Calculated properties

Q: What does r2SCAN+rVV10 give for tetragonal (P4mm) BaTiO₃(001) sandwiched between VO₂-terminated SrVO₃(001) electrodes under short-circuit conditions (17 cation planes thick, ending in BaO, cubic perovskite SrVO3 strained to fit the film, abrupt single-domain model, at the interface that the polarization points away from) (remark: not checked against measurements)?
A: The area-normalised count of contacts from film barium to electrode vanadium is 25.4 per nm², the min. contact length (film Ba to electrode V) is 3.42 angstrom, the average contact length d_avg from barium in the film to vanadium in the electrode is 3.42 angstrom, the area-normalised count of contacts from film barium to electrode strontium is 6.4 per nm², the min. contact length (film Ba to electrode Sr) is 3.83 angstrom and the average contact length d_avg from barium in the film to strontium in the electrode is 3.83 angstrom.